Computed values

With vdW-DF2, we obtain for MoCl₅ on clean Pd(111) (coverage 0.95 per nm², intact) a shortest Mo(adsorbate)-Pd(surface) bond length of 2.58 Å.